First-principles data

Task: estimate the HSE06 result for an oxygen divacancy (V_O–V_O) in tetragonal germania (lowest-energy structure taken separately for each charge) (remark: not checked against measurements).
Answer: relaxation volume (charge +1, Fermi level at the valence band top) 6.2 Å³ and relaxation volume (charge +1, Fermi level at the conduction band bottom) 14.7 Å³

Q: What does PBE0-D3(BJ)/SMD//B3LYP-D4 give for the wet-etch step in which HBr in water breaks the Al-O bond of the Al2O3 cluster model Al(OH)2(H2O)-OAl(OH)2(H2O) (microsolvated by 3 additional H2O, c(preassociated etchant) = 1 mol/L, direct path without an adduct) (remark: this method missed its lab check; the change with temperature is unreliable; the metal has fewer neighbors than in many solids, so may react far more easily than its film; the metal may hold too few waters; ωB97M-V's barriers on metals are below measured ones; forms with a further bridge, which can be much lower, were left out)?
A: The log10 of the Eyring rate per bond in s⁻¹ (80 °C, 1 mol/L of preassociated etchant) is 4.9.

Task: estimate the PBEsol result for calcium interstitial migration in aluminum nitride (path: the lowest for long-range travel within one plane, charge +2) (remark: not checked against measurements).
Answer: migration barrier 0.73 eV, migration volume (positive if pressure raises the barrier) -0.9 Å³, slope of the migration barrier with tensile biaxial strain in the (001) plane 171 meV/%, slope of the migration barrier with tensile strain under uniaxial stress along [100] (minimum over orientations) 58 meV/% and slope of the migration barrier with tensile strain under uniaxial stress along [100] (maximum over orientations) 61 meV/%

Task: estimate the PBE0-D3(BJ)//ωB97X-D3(BJ) result for the gas-phase dissociative ionization e⁻ + SnCp2 → SnCp + Cp⁺ + 2 e⁻ (remark: not checked against measurements).
Answer: thermochemical threshold energy at 0 K 10.95 eV

Q: What does rev-vdW-DF2 give for the reaction Ir(CH2CHCH)(CO)3* → Ir(CO)3* + CH2CHCH* on Ir(211) (remark: this method puts whole depositions too far uphill)?
A: The reaction energy (each species adsorbed separately) is -1.57 eV.

Task: estimate the r2SCAN+rVV10//rev-vdW-DF2 result for the reaction Al(CH3)2* + RuF5* → Al(CH3)2F* + RuF4* on Al-terminated RuAl(100) (remark: this method puts whole depositions too far uphill).
Answer: reaction energy (each species adsorbed separately) -2.81 eV

Q: What does r2SCAN + defect scattering theory give for Cl on Si's site in Ni2Si (Pnma) (remark: not checked against measurements)?
A: The residual resistivity in the dilute limit (averaged over directions) is 29.8 μΩ cm per at.%, the residual resistivity in the dilute limit (along a) is 29.3 μΩ cm per at.%, the residual resistivity in the dilute limit (along b) is 26.8 μΩ cm per at.% and the residual resistivity in the dilute limit (along c) is 33.4 μΩ cm per at.%.

Task: estimate the PBE0-D3(BJ)//ωB97X-D3(BJ) result for the gas-phase dissociative electron attachment e⁻ + Ga(OMe)2 → Ga(OMe) + OCH3⁻ (remark: not checked against measurements).
Answer: thermochemical threshold energy at 0 K 0.07 eV

Q: What does ωB97M-V//r2SCAN+rVV10 give for SiHCl3 adsorbed on amorphous Si2N2O (1.7 NH2/nm², 3.4 OH/nm², 3.4 NH/nm²) (1.18 nm² of surface per supercell) (remark: not checked against measurements; includes a surface proton's move; one patch of a glass that a learned potential made; the slab has a lower form)?
A: The molecular adsorption energy (negative if bound) is -0.50 eV.

Q: What does a collision-limit estimate on PBE0-D3(BJ) give for the gas-phase reaction InMe2(OH) → InMe2 + OH (remark: not checked against measurements)?
A: The log10 of an upper bound on the high-pressure rate constant in s⁻¹ (200 °C) is -23.6, the log10 of an upper bound on the high-pressure rate constant in s⁻¹ (300 °C) is -16.4 and the log10 of an upper bound on the high-pressure rate constant in s⁻¹ (400 °C) is -11.3.

Task: estimate the rev-vdW-DF2 with HSE06 band edges result for silicon replacing cadmium (Si_Cd) in wurtzite cadmium sulphide (μ_i = μ_i(pure element) for every species) (remark: not checked against measurements).
Answer: formation energy with Fermi level in mid gap 0.33 eV and most stable charge with Fermi level in mid gap 2 e

Task: estimate the r2SCAN-D4/SMD//B3LYP-D4 result for the aqueous cleavage of the Si-F bond of Si(OSiH3)(OH)2-F (a cluster model of fluorinated SiO2) by water (associative route in pure H₂O, 3 explicit waters in addition to the reactants) (remark: this method missed its lab check).
Answer: Gibbs energy of the product complex relative to the separated reactants (25 °C) 19.2 kJ/mol

Q: What does r2SCAN-D4/SMD//B3LYP-D4 with no outer waters give for the aqueous equilibrium [Al(H2O)6]³⁺ + C5H8NO2⁻ ⇌ [Al(C5H9NO2)(OH)(H2O)4]²⁺ + H2O (ligand, in any protonation state: L-prolinate) (remark: the same calculation in ωB97M-V/SMD missed its lab check; the method's mean absolute error on like measurements is 8.8 log units)?
A: The log10 of the binding constant at 25 °C is 20.6.

Task: estimate the PBEsol on r2SCAN+rVV10 geometries result for an M-phase (P21/c) HfO2 (001) film with 8 layers of metal ions and vacuum on both sides (in-plane lattice: relaxed, reference area: as cut, surfaces: bare) (remark: not checked against measurements).
Answer: surface energy (mean of both faces) 1.57 J/m², energy relative to the bulk monoclinic (P21/c) phase 322.6 meV per cation and magnitude of the difference between its faces' vacuum levels 0.00 eV

Q: What does ωB97M-V//ωB97X-D3(BJ) give for the reaction W(CO)2(NH3)(g) + e⁻ → W(CO)2⁺(g) + NH3(g) + 2e⁻ (remark: not checked against measurements; a ground state's spin is unsure)?
A: The thermochemical threshold energy at 0 K is 8.58 eV.

Q: What does TASK give for YNi2Ge2 (yttrium nickel germanide) (I4/mmm) (remark: not checked against measurements)?
A: The product ρλ of resistivity and mean free path (constant mean free path, along a) is 12.3 ×10⁻¹⁶ Ω m², the product ρλ of resistivity and mean free path (constant mean free path, along c) is 9.75 ×10⁻¹⁶ Ω m² and the product ρλ of resistivity and mean free path (constant mean free path, averaged over directions) is 11.3 ×10⁻¹⁶ Ω m².